First-principles data

PBEsol ΔSCF on r²SCAN+rVV10 geometries run on clean GaN(10-10) slab, Si atom (bonded to 3 H and N) of intact adsorbed SiH3(NiPr2), θ = 1.01 nm⁻² (remark: not checked against measurements; at best metastable, as a reacted form is lower) finished: core-level Si 2p3/2 binding-energy shift (relative to Si bonded to 3 H and N in gaseous SiH3(NiPr2)) = 0.15 eV
LAK on r²SCAN geometries run on a-InGaZnO (In:Ga:Zn = 1:1:2), metal with a share of the trapped electrons at an O vacancy (charge 0) (remark: such values missed their lab check; a learned potential made the glass; some sites may ionize in a larger cell; some sites include a lasting rearrangement of the glass) finished: size of the quadrupole coupling C_Q of ⁶⁷Zn (mean over 10 sites where that is Zn) = 19.6 MHz, size of the quadrupole coupling C_Q of ⁶⁷Zn (lowest of 10 sites where that is Zn) = 9.2 MHz, size of the quadrupole coupling C_Q of ⁶⁷Zn (highest of 10 sites where that is Zn) = 40.1 MHz, scatter (1σ) of the size of the quadrupole coupling C_Q of ⁶⁷Zn (over 10 sites where that is Zn) = 10.7 MHz
PBE0-D3(BJ)//ωB97X-D3(BJ) run on gaseous TiEt4, name: tetraethyltitanium (remark: not checked against measurements) finished: vertical ionization energy = 8.33 eV, adiabatic ionization energy (the cation is rearranged) = 7.33 eV, vertical electron affinity = 0.12 eV, adiabatic electron affinity = 0.62 eV, anion vertical detachment energy = 0.90 eV
r2SCAN run on metallic rhodium (Rh) (space group Fm-3m), decohesion at a (111) layer of bismuth atoms substituting for rhodium, 4.0 Bi atoms/nm² (1 per 4 primitive surface cells), charge-neutral supercell, cleaved between atomic layers 2.19 Å apart, Bi on the relaxed cleavage surface finished: work function (of the face with Bi) = 4.23 eV
HSE06 run on zircon (ZrSiO4), Al dopant on a Si site complexed with a vacancy on the O sublattice, charge 0, spin 1/2, about Cs symmetry, nucleus: Zr with 8 O at 2.12 to 2.28 Å, 3.63 Å from the atom with the most spin finished: quadrupole coupling eQVzz/h of ⁹¹Zr = -25.4 MHz, field-gradient asymmetry η = 0.17, net spin on the atom (in its Voronoi cell) = 0.008 electrons, net s spin on the atom (in its PAW sphere) = 0.003 electrons, net p spin on the atom (in its PAW sphere) = 0.001 electrons, net d spin on the atom (in its PAW sphere) = 0.005 electrons
HSE06 on r²SCAN geometries run on gallium(III) arsenide (GaAs) (space group F-43m), As_Ga at the As core of the vacancy-type Frank partial, partial with b = 1/3⟨111⟩ bounding a (111) stacking fault, ξ ∥ ⟨110⟩, lowest-energy core of those found, 1 defect per 16.0 Å of line length (remark: the same calculation in r2SCAN missed its lab check in Si; the clean core has a lower form, which was corrected for) finished: binding energy to the dislocation (positive if they attract, Fermi level at mid-gap, charge 0 at the core and +1 in the bulk) = 1.42 eV, binding energy to the dislocation (positive if they attract, charge +1) = 0.99 eV, binding energy to the dislocation (positive if they attract, charge 0) = 1.60 eV
r2SCAN run on amorphous In-Zn oxide (In:Zn = 1:3), O atom (bonded to 2 In and 2 Zn; to 1 In and 2 Zn without the defect; 3.33 Å from the defect) at interstitial H (charge +1; as a hydroxyl; nearest metals Zn at 2.3 Å, Zn at 2.5 Å, In at 2.6 Å, In at 2.9 Å and Zn at 2.9 Å) (remark: such values missed their lab check; a learned potential made the glass; includes a lasting rearrangement of the glass) finished: quadrupole coupling C_Q of ¹⁷O = 3.12 MHz, field-gradient asymmetry η = 0.26
r²SCAN with HSE06 band edges run on Al7BN8 (space group Cm), Ru in an interstitial position, ordered phase of the alloy (remark: a lower state may be missing) finished: zero phonon line (electron capture at charge +2) = 2.92 eV, relaxation energy (electron capture at charge +2) = 2.22 eV, mean phonon energy (electron capture at charge +2) = 36 meV, classical barrier to nonradiative capture (electron capture at charge +2) = 0.05 eV
ωB97M-V/SMD//B3LYP-D4 run on the aqueous cleavage of the Si-Si bond of Si(SiH3)2F-SiH3 (a cluster model of silicon) by OH⁻ with N(CH3)4⁺, 3 further explicit waters, etchant at 1 mol/L, its parts already together, associative path (remark: this method missed its lab check) finished: gas-phase electronic part of the Gibbs energy barrier at 25 °C = -46.4 kJ/mol, continuum solvation part of the Gibbs energy barrier at 25 °C = 85.1 kJ/mol, zero-point part of the Gibbs energy barrier at 25 °C = -10.7 kJ/mol, thermal enthalpy part of the Gibbs energy barrier at 25 °C = 1.6 kJ/mol, entropic (-TΔS) part of the Gibbs energy barrier at 25 °C = -3.9 kJ/mol
LAK on r²SCAN geometries run on amorphous Ga-Zn mixed oxide with a molar Ga-to-Zn ratio of 1:5, Zn atom (bonded to 4 O at 1.92 to 2.07 Å) (the lower in coupling of 2 such), melt-quench model no. 5, without defects (remark: such values missed their lab check; a learned potential made the glass) finished: quadrupole coupling C_Q of ⁶⁷Zn = 17.3 MHz
HSE06 run on germanium-I, Mn in an interstitial position, at the measured lattice, charge +2, spin 5/2, about Td symmetry, nucleus: Mn with 10 Ge at 2.57 to 2.88 Å, part of the defect and with the most spin finished: net spin on the atom (in its Voronoi cell) = 4.384 electrons, net s spin on the atom (in its PAW sphere) = 0.032 electrons, net p spin on the atom (in its PAW sphere) = 0.030 electrons, net d spin on the atom (in its PAW sphere) = 4.168 electrons
r2SCAN run on cubic Y2O3 (space group Ia-3), Zn on Y's site, on the Y site with 6 O neighbours at a mean 2.28 Å, net spin 2 μB at charge +1 and 1 μB at charge 0 (remark: the same atoms are lower as another defect; the host also self-traps holes; from an extrapolated curve; such barriers missed their lab check, and real ones can be far lower) finished: classical capture barrier from the configuration-coordinate curves (hole capture at charge 0) = 0.07 eV, Marcus capture barrier (hole capture at charge 0) = 0.07 eV